Simulation summary

When Ca12Zn6Sn in Im-3 is calculated with DFT-r2SCAN, the optical absorption per unit volume of a small spherical particle in water between 400 and 700 nm is 34 μm²/μm³ and the optical absorption per unit volume of a small spherical particle in water between 700 and 1350 nm is 6.1 μm²/μm³.